DFT results

Within r2SCAN, the Σ67 (337)[1-10] symmetric tilt grain boundary in fcc Ag (remark: a lower structure may exist; may depend on the cell's size) is found to have a shortest Ag-Ag distance of 2.72 Å.